Simulation summary

Sr₁₆CuZr₇O₃₂ (P2/m) by r2SCAN0 (remark: the magnetic order is undecided) → magnetic moment 0.02 μB per atom
Ba₂AcSF₅ (P4/nmm) by r2SCAN → volume 20.1 Å³ per atom
Ga₄As₂O₉ (Pmna) by r2SCAN → magnetic moment 0.00 μB per atom
Ir₂ReO₆ (112) surface (P4₂/mnm) by r2SCAN → surface energy 1.81 J/m²